Calculated properties

Crystal; Space group; Case; Method; Valence band maximum below the vacuum level [eV]
YSc3(BO3)4; R32; (11-23) surface, ending in O over 3 O, from the bulk band edges; DFT-HSE06; 7.97
SrNi2(AsO4)2(01-15); R-3; terminated by O over 2 O, from the bulk band edges; DFT-HSE06; 8.60
Ca2B2O5; P21/c; (10-3) surface, ending in O (out of CaBO4) over CaBO3 (out of CaBO4) and CaBO, from the bulk band edges; DFT-HSE06; 6.87
Sr2VO4Cl; Pbcm; (010) surface, ending in Sr over 2 O, from the bulk band edges; DFT-HSE06; 7.02